Simulation summary

According to r²SCAN+rVV10, the (100) surface of C9H6CoN6O2 in C2/m (ending in N over N) has a cleavage energy Ecl of 22.6 meV/Å^2 and an isotropic surface stress f (tensile positive) of 0.0 N/m.